Task: estimate the ωB97X-D3(BJ) result for an intermediate of the gas-phase ligand exchange Rh(C2H5)2Cl + Zn(C2H5)2 → Rh(C2H5)3 + Zn(C2H5)Cl (singlet, with both the old and the new bonds, off the path).
Answer: Mayer bond order of the additional Rh–H bond between the two reactants 0.14 and overall charge on the first reactant's atoms by Hirshfeld (stockholder) partitioning 0.01 e

Q: What does r²SCAN-D4//ωB97X-D3(BJ) give for vapor-phase HF addition to MoO₂Cl₂ producing MoO(OH)Cl₂F (remark: not checked against measurements)?
A: The 298 K reaction enthalpy is -28.0 kJ mol⁻¹.

Task: estimate the DD-r²SCAN result for Hg on Ga's site in zinc-blende GaP (space group F-43m) (in its lowest form at each charge) (remark: not checked against measurements).
Answer: lowest principal value of the force dipole tensor at defect charge q = 0 (positive when it dilates the crystal) 0.2 eV, intermediate principal elastic dipole component, charge 0 (sign convention: positive = expansive) 7.1 eV and largest principal value of the elastic dipole tensor in charge state 0 (positive for lattice expansion) 7.1 eV

Task: estimate the DFT-HSE06 result for Si-site Al neighboring O-site N in HfSiO₄ (space group I4₁/amd) (charge +3, spin 1/2, about C1 symmetry, nucleus: O with 1 Si at 1.63 Å and 2 Hf at 2.11 to 2.33 Å, 2.85 Å from the atom with the most spin).
Answer: p-projected spin magnetization within the atom's PAW sphere 0.007 electrons

Task: estimate the DFT-r2SCAN result for an O atom (bonded to 1 In and 2 Ga; 3.38 Å from the defect) at an O vacancy holding two H (charge +2; as one H on metal and a hydroxyl; the missing O was bonded to 2 In and 2 Ga; nearest metals Ga at 1.9 Å, Ga at 2.4 Å, In at 2.5 Å, In at 3.0 Å and In at 3.4 Å) in In-Ga-Zn oxide (amorphous, 2:3:1 metal atomic ratio) (remark: not checked against measurements; a learned potential made the glass; without the cell's charged background, about 0.2 eV higher per unit of positive charge; with the core hole its sign may differ).
Answer: initial-state O 1s core-level binding energy shift relative to the O average in the defect-free film -0.27 eV and O 1s binding energy shift in the initial-state approximation, relative to the same atom without the defect 0.23 eV

Q: What does rev-vdW-DF2 give for Pt(CH3)3Cp adsorbed on Si-terminated PtSi(011) (axes b < a < c) precovered with 2.5 H per nm² (slab cell with a surface area of 1.58 nm²)?
A: The d_min(C–Si), adsorbate C to surface Si is 2.15 angstrom, the maximum Pt–C bond distance in the adsorbate is 2.37 angstrom and the maximum C-C bond length within the adsorbate is 1.48 angstrom.

Q: What does HSE06 + one-dimensional multiphonon theory give for Ti-site Cd in tetragonal SrTiO₃ (space group I4/mcm) (spin magnetic moments of 1 and 0 μB in charge states +1 and 0, respectively, metastable in charge state 0) (remark: depends on the cell's size; may include a distortion of the host itself; other routes probably dominate; such values missed their lab check badly, and real capture can be far faster)?
A: The electron capture cross section by direct multiphonon emission at room temperature for the defect in charge state +1 is 4.3e-19 cm², the electron capture cross section by direct multiphonon emission at 150 K for the defect in charge state +1 is 8.9e-20 cm², the electron capture cross section by direct multiphonon emission at 450 K for the defect in charge state +1 is 1.6e-18 cm², the Cn (300 K, direct multiphonon capture, defect charge q = +1 before capture) is 4.9e-12 cm³/s and the Eσ for electron capture near 300 K, initial charge state q = +1 is 0.08 eV.

Task: estimate the binary-encounter-Bethe (BEB) theory on G0W0 levels//ωB97X-D3(BJ) result for gaseous Ru(CO)3(thf) (name: tricarbonyl(tetrahydrofuran)ruthenium) (remark: not checked against measurements).
Answer: rate coefficient for ionization by electron impact (Maxwell–Boltzmann distribution, k_BT_e = 2 eV) 1.4e-15 m³/s, rate coefficient for ionization by electron impact (Maxwell–Boltzmann distribution, k_BT_e = 3 eV) 8.1e-15 m³/s, rate coefficient for ionization by electron impact (Maxwell–Boltzmann distribution, k_BT_e = 5 eV) 4.2e-14 m³/s and rate coefficient for ionization by electron impact (Maxwell–Boltzmann distribution, k_BT_e = 10 eV) 2e-13 m³/s

Q: What does r²SCAN+rVV10 on rescaled r²SCAN geometries give for I trapped at a vacancy of Si in RuSi (space group Pm-3m) (I next to 8 Ru and 6 Si) (remark: not checked against measurements; the small cell strains the interstitial, raising its energy)?
A: The binding energy Eb between the vacancy and the I interstitial (zero-point vibrations omitted, positive if binding is favourable) is 6.50 eV and the energy released when the vacancy captures an interstitial I atom (positive if exothermic, with r²SCAN zero-point correction) is 6.49 eV.

Task: estimate the DFT-PBEsol result for the band of the C-O stretch of O bonded to C and two Mo (the highest in wavenumber of 3 such; one mode per cell) at the reacting site after the step Ru(dmbd)(CO)3 → Ru(dmbd)(CO)2* + CO* (dmbd = 2,3-dimethylbutadiene) on bare Mo(110) (1.1 nm² cell) (remark: such values missed their lab check in r2SCAN+rVV10; the product may have lower forms).
Answer: harmonic vibrational wavenumber ν̃ 1323 cm^-1

Q: What does HSE06//r²SCAN+rVV10 give for Ge(100)-(2×1), with one H on each dimer atom, after replacing 4.7 H per nm² by Cl (1.28 nm² cell) (remark: r2SCAN+rVV10 missed its lab check on level shifts)?
A: The HOMO level of the slab's upper half relative to vacuum is -6.43 eV and the conduction band minimum of the slab's upper half relative to vacuum is -4.67 eV.

Task: estimate the ωB97M-V//ωB97X-D3(BJ) result for the gas-phase dissociation W(CO)5(thf)⁺ → W(CO)4(thf) + CO⁺ (thf: tetrahydrofuran) (remark: not checked against measurements; far from the other functionals).
Answer: energy change on dissociation at 0 K 8.89 eV

Task: estimate the DFT-PBEsol result for SrF₂ (space group Fm-3m) (fluorite structure).
Answer: length of lattice vector a 5.761 angstrom
In the lab, SrF2 (Fm-3m) shows a = 5.8 Å (cubic, 300 K).

Task: estimate the HSE06 on r²SCAN geometries result for a Zn atom (bonded to 4 O; 2.25 Å from the defect) at interstitial H (charge +1; as a hydroxyl; nearest metals Zn at 2.2 Å, Zn at 2.3 Å, Zn at 2.4 Å, Zn at 2.5 Å and Zn at 2.6 Å) in amorphous ternary oxide containing indium and zinc in a mole ratio of 1 to 5 (remark: such values missed their lab check; a learned potential made the glass).
Answer: ⁶⁷Zn quadrupolar coupling constant C_Q 16.2 MHz

Q: What does r²SCAN on HSE06 geometries give for Si-site Ir in zincblende SiC (3C polytype, charge 0, spin 1/2, about Cs symmetry, nucleus: C with 3 Si at 1.87 to 1.91 Å and 1 Ir at 1.99 Å, 1.99 Å from the atom with the most spin, mean of 2 alike) (remark: probably depends on the cell's size)?
A: The spin-up minus spin-down electron count in the atom's Voronoi cell is 0.045 electrons.

Task: estimate the ωB97M-V/C-PCM//B3LYP-D4 result for the aqueous cleavage of the Ga-O bond of Ga(OH)F(H2O)-OGa(OH)2(H2O) (a cluster model of Ga2O3) by H2O2 (keeping its O-O bond) (3 further explicit waters, etchant at 1 mol/L, a path on which the metal first binds the new group) (remark: this method missed its lab check; the change with temperature is unreliable; the metal has fewer neighbors than in many solids, so may react far more easily than its film; the metal may hold too few waters; ωB97M-V's barriers on metals are below measured ones; forms with a further bridge, which can be much lower, were left out).
Answer: lg(k/s⁻¹) per bond from Eyring theory at 80 °C and c(etchant) = 1 mol/L 6.3